Simulation summary

Calculations on orthorhombic Ba3Dy2P4S16 in Pbcn with HSEsol (remark: 4f levels left out) yield a calculated Eg (direct) of 3.35 eV.